Calculated properties

fluorinated bixbyite Y2O3(111), with 3.1 F per nm², reaction Y* + F* + SiCl4(g) → YCl* + SiFCl3(g) at a top Y atom (originally bonded to 3 O and 3 F), 1.94 nm² cell by HSE06-D3(BJ)//r2SCAN+rVV10 (remark: not checked against measurements) -> reaction energy of the ligand's uptake -0.61 eV
4H-silicon carbide (P63mc), C_i–Al_Si pair, 4H polytype, charge +1, Cs symmetry, local vibrational mode: the only one, mainly a stretch of C-C by r2SCAN -> fraction of the mode's kinetic energy localized on the defect's C atom 0.50, fraction of the mode's kinetic energy on one C atom 1.25 Å from the defect C atom 0.49, angle of the mode eigenvector to the crystallographic c axis at the defect's carbon atom 38 deg